Computed values

compound & method & remark & thermochemical threshold energy at 0 K [eV] \\
\hline
electron-attachment-induced cleavage of vapor-phase IrFCl into neutral IrF and the atomic chlorine anion & B2GP-PLYP-D3(BJ)//ωB97X-D3(BJ) & not checked against measurements; includes a large, rough spin-orbit shift & 0.55 \\
gas-phase dissociative electron attachment e⁻ + Ru(allyl)Cl(CO)2 → Ru(allyl)(CO)2⁻ + Cl & ωB97M-V//ωB97X-D3(BJ) & not checked against measurements & 1.54 \\
ion-pair production in the gas phase (e + Co(SiCl$_{3}$)(CO)$_{2}$ → CO⁺ + Co(SiCl$_{3}$)(CO)⁻ + e) & ωB97M-V//ωB97X-D3(BJ) & not checked against measurements; a ground state's spin is unsure & 12.97 \\
the gas-phase ion-pair formation e⁻ + SiOCl(OH) → SiOCl⁺ + OH⁻ + e⁻ & PBE0-D3(BJ)//ωB97X-D3(BJ) & not checked against measurements & 12.90 \\
gas-phase dissociative ionization e⁻ + Al(C5Me5)Me → Al(C5Me5) + CH3⁺ + 2 e⁻ & PBE0-D3(BJ)//ωB97X-D3(BJ) & not checked against measurements & 11.17 \\
the gas-phase dissociative electron attachment e⁻ + GaBr3(OMe2) → GaBr3⁻ + Me2O & ωB97M-V//ωB97X-D3(BJ) & not checked against measurements & -1.05 \\
the gas-phase dissociative ionization e⁻ + Y(SiH3)Cl2 → YCl2 + SiH3⁺ + 2 e⁻ & B2GP-PLYP-D3(BJ)//ωB97X-D3(BJ) & not checked against measurements & 10.40 \\
the gas-phase dissociative electron attachment e⁻ + SnBr4 → SnBr3 + Br⁻ & CCSD(T)//ωB97X-D3(BJ) & not checked against measurements & -0.29 \\
dissociative attachment (e + Re(OH) → OH⁻ + Re, gas phase) & r²SCAN-D4//ωB97X-D3(BJ) & not checked against measurements; includes a large, rough spin-orbit shift & 2.19 \\
gas-phase dissociative ionization e⁻ + GeCl3(StBu) → GeCl3 + StBu⁺ (rearranged) + 2 e⁻ & PBE0-D3(BJ)//ωB97X-D3(BJ) & not checked against measurements & 9.32 \\
electron-attachment-induced cleavage of vapor-phase AlF(NH$_{2}$) into neutral Al(NH$_{2}$) and the atomic fluorine anion & PBE0-D3(BJ)//ωB97X-D3(BJ) & not checked against measurements & 1.67 \\
the gas-phase ion-pair formation e⁻ + MoHF3 → MoHF2⁺ + F⁻ + e⁻ & PBE0-D3(BJ)//ωB97X-D3(BJ) & not checked against measurements & 10.92 \\
electron-attachment-induced cleavage of vapor-phase SiOClBr into neutral SiClBr and the atomic oxygen anion & ωB97M-V//ωB97X-D3(BJ) & not checked against measurements & 3.88 \\
appearance of Cl⁺ from gaseous SiCl$_{3}$(NH$_{3}$) under electron impact (co-products: SiCl$_{2}$(NH$_{3}$) + 2 e⁻) & ωB97M-V//ωB97X-D3(BJ) & not checked against measurements & 15.18 \\
S-loss channel forming PtS⁻ in DEA to gaseous PtS$_{2}$ & PBE0-D3(BJ)//ωB97X-D3(BJ) & not checked against measurements & 1.38 \\
gas-phase EI fragmentation Li(O$_{2}$CH) + e⁻ → [O$_{2}$CH]⁺ (rearrangement ion) + Li + 2e⁻ & ωB97M-V//ωB97X-D3(BJ) & not checked against measurements & 12.84 \\
gas-phase dissociative electron attachment e⁻ + VO(OMe)2 → VO(OMe)⁻ + OCH3 & CCSD(T)//ωB97X-D3(BJ) & not checked against measurements; some of this molecule's thresholds have a large triples correction & 3.33 \\
the gas-phase dissociative electron attachment e⁻ + Nb(NtBu)(OH) → Nb(NtBu)⁻ + OH & r²SCAN-D4//ωB97X-D3(BJ) & not checked against measurements; a ground state's spin is unsure & 4.04 \\
gas-phase electron-impact dissociative ionization e + SnH(OH)₂ → Sn(OH)₂⁺ + H + 2e & B2GP-PLYP-D3(BJ)//ωB97X-D3(BJ) & not checked against measurements & 10.27 \\
dissociative electron ionisation of an isolated RuBr$_{2}$(CO) molecule into RuBr$_{2}$⁺, neutral CO and 2 outgoing electrons & PBE0-D3(BJ)//ωB97X-D3(BJ) & not checked against measurements; a ground state's spin is unsure & 10.80 \\
Cl-loss channel forming PCl(SH)⁻ in DEA to gaseous PCl$_{2}$(SH) & B2GP-PLYP-D3(BJ)//ωB97X-D3(BJ) & not checked against measurements & 1.48 \\
reaction SiF(NH$_{3}$)(g) + e⁻ → Si(NH$_{3}$)⁺(g) + F⁻(g) + e⁻ & PBE0-D3(BJ)//ωB97X-D3(BJ) & not checked against measurements & 9.03 \\
the gas-phase ion-pair formation e⁻ + TiOF → TiO⁺ + F⁻ + e⁻ & ωB97M-V//ωB97X-D3(BJ) & not checked against measurements & 9.38 \\
dissociative electron attachment to gas-phase FeH(CO)$_{2}$ producing FeH(CO)⁻ and CO & B2GP-PLYP-D3(BJ)//ωB97X-D3(BJ) & not checked against measurements; a ground state's spin is unsure; spin-contaminated & 0.14 \\